the Ca-La-Y-Bi compound CaLaY$_{2}$Bi$_{4}$ (P2/m, monoclinic) was studied in r2SCAN+rVV10, where its Y–Bi nearest-neighbor distance equals 3.15 Å, its Ca–Bi nearest-neighbor distance equals 3.25 Å and its La–Bi nearest-neighbor distance equals 3.27 Å. Within DFT-r2SCAN, zirconium zinc arsenide (Zr$_{4}$ZnAs) (P4/mcc, tetragonal) is found to have a shortest As–As bond length of 2.75 Å, a shortest Zn–Zn bond length of 2.75 Å and a Zr–As nearest-neighbor distance of 2.84 Å. Within DFT-r2SCAN, cesium gadolinium chromium oxide (CsGdCr$_{2}$O$_{8}$) (P$\bar{3}$m1, trigonal) is found to have a Cr–O nearest-neighbor distance of 1.60 Å, a Gd–O nearest-neighbor distance of 2.28 Å and a Cs–O nearest-neighbor distance of 3.26 Å. Within DFT-r2SCAN, VSiAs (P4/nmm) is found to have a shortest Si–Si bond length of 2.40 Å, a V–Si nearest-neighbor distance of 2.53 Å and a V–As nearest-neighbor distance of 2.59 Å. Within r2SCAN+U+rVV10, Cs2TiI5 (I4mm) is found to have a Ti–I nearest-neighbor distance of 2.60 Å and a Cs–I nearest-neighbor distance of 3.99 Å. Ag2CuPTe4 (I-4) was studied in r2SCAN+rVV10, where its P–Te nearest-neighbor distance equals 2.52 Å, its Cu–Te nearest-neighbor distance equals 2.53 Å and its Ag–Te nearest-neighbor distance equals 2.73 Å. Within r2SCAN+rVV10, potassium silver indium bromide (KAgInBr$_{6}$) (P312, trigonal) is found to have an In–Br nearest-neighbor distance of 2.68 Å, an Ag–Br nearest-neighbor distance of 2.74 Å and a K–Br nearest-neighbor distance of 3.22 Å. thallium silver cerium chloride (TlAgCeCl$_{6}$) (P$\bar{3}$1c, trigonal) was studied in r2SCAN+rVV10, where its Ce–Cl nearest-neighbor distance equals 2.64 Å, its Ag–Cl nearest-neighbor distance equals 2.72 Å and its Tl–Cl nearest-neighbor distance equals 3.11 Å. Within r2SCAN+rVV10, C$_{24}$H$_{24}$I$_{6}$N$_{12}$O$_{2}$ (P$\bar{1}$, triclinic) is found to have a H–O nearest-neighbor distance of 1.03 Å, a C–H nearest-neighbor distance of 1.08 Å, a C–N nearest-neighbor distance of 1.33 Å, a H–I nearest-neighbor distance of 2.92 Å and a shortest I–I bond length of 2.94 Å. Within DFT-r2SCAN, barium aluminum silicide (BaAl$_{2}$Si$_{2}$) (I4/mmm, tetragonal) is found to have an Al–Si nearest-neighbor distance of 2.54 Å and a Ba–Si nearest-neighbor distance of 3.48 Å. the Mn-Ni-Zn compound Mn$_{4}$Ni$_{15}$Zn (P4/mmm, tetragonal) was studied in DFT-r2SCAN, where its shortest Ni–Ni bond length equals 2.49 Å, its Ni–Zn nearest-neighbor distance equals 2.49 Å and its Mn–Ni nearest-neighbor distance equals 2.50 Å. Within DFT-r2SCAN, Nb4MoFe (P4/mmm) is found to have a Nb–Fe nearest-neighbor distance of 2.71 Å and a Nb–Mo nearest-neighbor distance of 2.77 Å. C$_{12}$H$_{16}$Fe$_{2}$N$_{4}$O$_{2}$S$_{2}$ (Cc, monoclinic) was studied in r2SCAN+rVV10, where its H–C nearest-neighbor distance equals 1.09 Å, its C–O nearest-neighbor distance equals 1.16 Å, its N–C nearest-neighbor distance equals 1.17 Å, its Fe–C nearest-neighbor distance equals 1.73 Å and its C–S nearest-neighbor distance equals 1.82 Å. Mn$_{3}$CoAsP$_{3}$ (Pm, monoclinic) was studied in DFT-r2SCAN, where its Mn–P nearest-neighbor distance equals 2.21 Å, its Co–P nearest-neighbor distance equals 2.26 Å and its Mn–As nearest-neighbor distance equals 2.38 Å. Within DFT-r2SCAN, barium iridium gallium phosphide (BaIr$_{2}$GaP) (I4mm, tetragonal) is found to have an Ir–P nearest-neighbor distance of 2.31 Å, an Ir–Ga nearest-neighbor distance of 2.49 Å and a Ba–P nearest-neighbor distance of 3.41 Å. Within r2SCAN+rVV10, Ag$_{4}$Br$_{5}$Cl$_{2}$ (P$\bar{1}$, triclinic) is found to have an Ag–Cl nearest-neighbor distance of 2.44 Å and an Ag–Br nearest-neighbor distance of 2.62 Å. titanium tantalum boride (TiTaB$_{4}$) (Immm, orthorhombic) was studied in DFT-r2SCAN, where its shortest B–B bond length equals 1.77 Å, its Ta–B nearest-neighbor distance equals 2.39 Å and its Ti–B nearest-neighbor distance equals 2.39 Å. KEu(SeO$_{4}$)$_{2}$ (P$\bar{1}$, triclinic) was studied in DFT-r2SCAN, where its Se–O nearest-neighbor distance equals 1.63 Å, its Eu–O nearest-neighbor distance equals 2.33 Å and its K–O nearest-neighbor distance equals 2.65 Å. ordered Hf$_{0.5}$Ti$_{0.5}$B$_{2}$ (P6/mmm, hexagonal) was studied in DFT-r2SCAN, where its shortest B–B bond length equals 1.78 Å, its Ti–B nearest-neighbor distance equals 2.39 Å and its Hf–B nearest-neighbor distance equals 2.50 Å. Within DFT-r2SCAN, ScMo (Imma) is found to have a shortest Mo–Mo bond length of 2.44 Å and a Sc–Mo nearest-neighbor distance of 2.97 Å. potassium cadmium antimonide (K$_{11}$Cd$_{2}$Sb$_{5}$) (P$\bar{1}$, triclinic) was studied in r2SCAN+rVV10, where its Cd–Sb nearest-neighbor distance equals 2.85 Å, its K–Sb nearest-neighbor distance equals 3.41 Å, its shortest K–K bond length equals 3.43 Å and its K–Cd nearest-neighbor distance equals 3.50 Å. BaAg2In5 (Immm) was studied in DFT-r2SCAN, where its Ag–In nearest-neighbor distance equals 2.78 Å and its Ba–Ag nearest-neighbor distance equals 3.62 Å. Ti2Mn3Ge (P63/mmc) was studied in DFT-r2SCAN, where its shortest Mn–Mn bond length equals 2.37 Å, its Mn–Ge nearest-neighbor distance equals 2.51 Å and its Ti–Ge nearest-neighbor distance equals 2.89 Å. Within r2SCAN+rVV10, potassium indium bromide (KIn$_{2}$Br$_{3}$) (I4/mmm, tetragonal) is found to have a K–Br nearest-neighbor distance of 3.22 Å and an In–Br nearest-neighbor distance of 3.27 Å.